[PBEsol] I2O5 (P21/c), -1.5% biaxial strain in the (010) plane: strain energy = 1.284 meV per atom, direction-averaged in-plane stress σip (positive for tension) = -0.933 GPa
[PBEsol] Nb2CN (P4/mmm), ε_biax = +1% in the (001) plane (remark: doubtful): strain energy = 4.445 meV per atom
[SevenNet-l3i5 (machine-learned potential)] Ruddlesden–Popper Sr4V3O10, (001) biaxial strain, ε∥ = +1%, ε⊥ = 0: strain energy = 1.800 meV per atom, direction-averaged in-plane stress σip (positive for tension) = 2.218 GPa
[PBE+D3(BJ)] ordered W0.5Mo0.5O2 (P-6m2), ε_biax = +1% in the (0001) plane: strain energy = 4.529 meV per atom, direction-averaged in-plane stress σip (positive for tension) = 6.481 GPa
[PBE] Y2Sc2Al3N7 (yttrium scandium aluminum nitride) (R-3m), [1-100]–[0001] shear strain: +1.8%: strain energy = 1.354 meV per atom, tangential stress = 2.165 GPa
[LDA] ordered Hf0.5Zr0.5O2 (Pc), uniaxial ε_[010] = +2%, ε⊥ = 0: strain energy = 5.575 meV per atom, uniaxial stress (tension positive) = 8.101 GPa
[PET-OMat-S+D3(BJ) (machine-learned potential)] W3MoS4Se4 (P3m1), ε_biax = -2% in the (0001) plane: strain energy = 11.87 meV per atom, direction-averaged in-plane stress σip (positive for tension) = -5.249 GPa
[PET-OMat-S (machine-learned potential)] gamma′-Fe4C (Pm-3m), ε_biax = +2% in the (001) plane: strain energy = 8.116 meV per atom, direction-averaged in-plane stress σip (positive for tension) = 5.926 GPa
[r2SCAN+D3(BJ)] ordered Mg2Si0.5Ge0.5 (P4/mmm), uniaxial strain ∥ [100]: -1.5%: strain energy = 1.842 meV per atom, uniaxial stress (tension positive) = -1.895 GPa
[rigid-ion Morse (force field)] Ba2SrTi3O9 (barium strontium titanium oxide) (P3m1), uniaxial strain ∥ [1-100]: -2% (remark: doubtful): strain energy = 3.954 meV per atom, uniaxial stress (tension positive) = -5.098 GPa
[SevenNet-l3i5+D3(BJ) (machine-learned potential)] Sc5Al3N8 (R-3m), -4.5% uniaxial strain along [1-100], other dimensions held: strain energy = 27.46 meV per atom, uniaxial stress (tension positive) = -20.45 GPa
[PET-OMat-S (machine-learned potential)] MgZn2O3 (magnesium zinc oxide) (Cm), ε_biax = -1% in the (001) plane: strain energy = 1.538 meV per atom, direction-averaged in-plane stress σip (positive for tension) = -1.986 GPa
[PBEsol] BaS2 (barium sulfide) (C2/c), ε_biax = +1% in the (001) plane: strain energy = 0.849 meV per atom, direction-averaged in-plane stress σip (positive for tension) = 0.529 GPa
[EAM (force field)] intermetallic CoPtCu6 (P-6m2), ε_biax = -0.75% in the (0001) plane: strain energy = 1.344 meV per atom, direction-averaged in-plane stress σip (positive for tension) = -2.527 GPa
[PET-OMat-S (machine-learned potential)] intermetallic AgNiCu2Al4 (Pmmm), ε_biax = +4.5% in the (001) plane: strain energy = 7.558 meV per atom, direction-averaged in-plane stress σip (positive for tension) = 1.782 GPa
[PBEsol] La2InAl2Sb (Imm2), -3% biaxial strain in the (001) plane: strain energy = 16.55 meV per atom, direction-averaged in-plane stress σip (positive for tension) = -3.418 GPa